First-principles data

According to PW6B95-D3(BJ)//ωB97X-D3(BJ), the metathesis reaction SiBr4 + Al(CH3)3 → SiBr3CH3 + Al(CH3)2Br in the gas phase (remark: not checked against measurements) has a ΔH of reaction at 298 K of -108.7 kJ/mol.